Computed values

Q: What does LDA give for MnAsSe (P2_1/c, no. 14) (remark: doubtful: it includes the strain energy of another functional's geometry)?
A: The formation energy is -0.28 eV atom⁻¹.

Task: estimate the HSE06 result for NbCu2Zn3 (P4/mmm) (remark: doubtful: it includes the strain energy of another functional's geometry).
Answer: formation energy -0.11 eV atom⁻¹

Task: estimate the r²SCAN result for MgLaPt4Al2 (R-3m, no. 166).
Answer: formation energy -1.10 eV atom⁻¹

Q: What does r²SCAN give for MgBePbGeP4 (I-4, no. 82)?
A: The formation energy is -0.24 eV atom⁻¹.

Q: What does PET-OMat-S (machine-learned potential) give for Zn3Al3AsP2S3 (Cm, no. 8)?
A: The formation energy is -0.70 eV atom⁻¹.

Q: What does HSE06 give for In5Ga3P4As4 (Cm)?
A: The formation energy is -0.37 eV atom⁻¹.

Q: What does HSE06 give for RhPt3Pd3 (R-3, no. 148) (remark: doubtful: it includes the strain energy of another functional's geometry)?
A: The formation energy is 0.00 eV atom⁻¹.

Q: What does HSE06 give for Mg2Ir2Al (Immm, no. 71) (remark: doubtful: it includes the strain energy of another functional's geometry)?
A: The formation energy is -0.62 eV atom⁻¹.

Task: estimate the r²SCAN result for Cu4TlIn3Te8 (C2, no. 5) (remark: doubtful: it includes the strain energy of another functional's geometry).
Answer: formation energy -0.32 eV atom⁻¹

Q: What does HSE06 give for Nb8Al (Fmmm, no. 69)?
A: The formation energy is -0.07 eV atom⁻¹.

Q: What does r²SCAN give for Mn4CoTe6 (R-3, no. 148) (remark: doubtful)?
A: The formation energy is -0.39 eV atom⁻¹.

Q: What does SevenNet-l3i5+D3(BJ) (machine-learned potential) give for Sc6AlN7 (C2/m, no. 12)?
A: The formation energy is -1.96 eV atom⁻¹.

Q: What does BLYP give for Mn2Au4Pd3 (C2/m, no. 12) (remark: not the ground state; doubtful: it includes the strain energy of another functional's geometry)?
A: The formation energy is -0.14 eV atom⁻¹.

Q: What does PBEsol give for Ca2Ni2Ge (C2/c, no. 15)?
A: The formation energy is -0.43 eV atom⁻¹.

Q: What does r²SCAN+SOC give for YRhBi2 (P4/nmm, no. 129)?
A: The formation energy is -0.58 eV atom⁻¹.

Task: estimate the PBEsol result for Zr3O (P-31c).
Answer: formation energy -1.46 eV atom⁻¹

Q: What does PBEsol give for Be2CdSe3 (Cc)?
A: The formation energy is -0.69 eV atom⁻¹.

Q: What does PET-OMat-S (machine-learned potential) give for KGaSe2 (C2/c)?
A: The formation energy is -0.94 eV atom⁻¹.

Q: What does SevenNet-0 (machine-learned potential) give for KV2Br2Cl4 (C2, no. 5)?
A: The formation energy is -1.42 eV atom⁻¹.

Q: What does MS1 give for Cr3Si (Pm-3n, no. 223) (remark: doubtful: it includes the strain energy of another functional's geometry)?
A: The formation energy is -0.09 eV atom⁻¹.
When Cr3Si (Pm-3n) is measured, the formation enthalpy is -140 kJ/mol (298 K).

Q: What does PBEsol give for ZrIrGa2 (Cmcm, no. 63)?
A: The formation energy is -0.71 eV atom⁻¹.

Q: What does PBEsol give for PdGeS (Pca2_1, no. 29)?
A: The formation energy is -0.53 eV atom⁻¹.

Q: What does r²SCAN+rVV10 give for TaV2Fe3 (P4/mmm, no. 123)?
A: The formation energy is 0.05 eV atom⁻¹.

Q: What does vdW-DF3-opt1 give for NaTaN2 (I-42d)?
A: The formation energy is -1.08 eV atom⁻¹.

Q: What does rev-vdW-DF2 give for Nb4Rh (R-3m) (remark: doubtful: it includes the strain energy of another functional's geometry)?
A: The formation energy is -0.16 eV atom⁻¹.

Task: estimate the r²SCAN+D3(BJ) result for an isolated sheet of MoReS4 (Cm, no. 8) (1L).
Answer: formation energy -0.70 eV atom⁻¹

Q: What does PBEsol give for YCo2AlC (Cmcm, no. 63)?
A: The formation energy is -0.43 eV atom⁻¹.

Q: What does r²SCAN+rVV10+SOC give for Pb2CdSeTe2 (P3m1, no. 156) (remark: doubtful: it includes the strain energy of another functional's geometry)?
A: The formation energy is -0.44 eV atom⁻¹.

Task: estimate the MACE-MPA-0+D3(BJ) (machine-learned potential) result for an isolated sheet of delta-GaSe (1L).
Answer: formation energy -0.54 eV atom⁻¹

Task: estimate the HSE06 result for TiAl5 (C2/m) (remark: doubtful: it includes the strain energy of another functional's geometry).
Answer: formation energy -0.15 eV atom⁻¹

Task: estimate the PBEsol result for BaSrMgPd (R3m, no. 160).
Answer: formation energy -0.32 eV atom⁻¹

Q: What does r²SCAN give for Ta3Ti2WRu6 (Imm2, no. 44)?
A: The formation energy is -0.46 eV atom⁻¹.